Simulation summary

Within MS-PBEl, the (110) surface of Al2GeTe [I-42d] (19.0 Å film) is found to have an electron affinity of 4.1 eV.
Within r2SCAN+rVV10, the (010) surface of Lu2Si2O7 [P21/c] (5.3 Å film) is found to have an electron affinity of 2.7 eV.
A free-standing 2D crystal of monoclinic F6 In1 Rh1 [C2/m] (thickness 1 layer) was studied in r2SCAN-L, where its electron affinity equals 5.4 eV.
Within DFT (PBEsol), a (010) film of Ge3O4 (about 12 Å thick, with S for the outermost O) is found to have an electron affinity of 4.1 eV.
Within HSE06+D3(BJ), a sheet of W2Mo3S5Se5 [Cm] (2 layers) (remark: doubtful) is found to have an electron affinity of 4.1 eV.
Within HISS, triclinic O2 Sn1 Zn1(0 0 1) surface [P-1] (13.3 Å thick layer) is found to have an electron affinity of 3.3 eV.
corundum-type vanadium(III) oxide(11-20) surface [R-3c] (9.5 Å thick layer) was studied in hybrid DFT (HSE06) (remark: doubtful), where its electron affinity equals 4.2 eV.
Within DFT (PBEsol), rhombohedral Hg2 Mg1 S4 Zn1(11-20) surface [R3m] (8.0 Å thick layer) is found to have an electron affinity of 4.4 eV.